First-principles data

a (110)-oriented melilite-type Ba2FeGe2O7 surface (terminated by Ba over 2 O, from the bulk band edges) was studied in HSE06, where its EA equals 0.74 eV.

a (11-1)-oriented C4H6DyFO6 surface [C2/m, No. 12] (terminated by a half-occupied layer of H4O2 over H, from the bulk band edges) was studied in r²SCAN+rVV10 (remark: 4f levels left out), where its EA equals 1.86 eV.

Within HSE06, a (10-1)-oriented NaPTeO5 surface [P-1, No. 2] (terminated by Na over O, from the bulk band edges) is found to have an EA of 1.32 eV.

The (001) surface of C20H28N4NiO14 [P-1] (ending in H over H (out of CHO), HN (out of H2N), H (out of H2N), C, CO (out of CHO), H, H and C, from the bulk band edges) was studied in r²SCAN+rVV10, where its EA equals 1.47 eV.